Simulation summary

Compound & Symmetry & Method & Remark & Enthalpy of mixing ΔH$_{mix}$ from the P$\bar{3}$m1 end members CsKCd$_2$P$_2$ and CsKCd$_2$As$_2$ [meV atom⁻¹] \\
\hline
Cs2K2Cd4AsP3 & Cm & vdW-DF2 & doubtful: it includes the strain energy of another functional's geometry & 2.720 \\
CsKCd$_2$AsP & C2/m & TM & doubtful: it includes the strain energy of another functional's geometry & 1.291 \\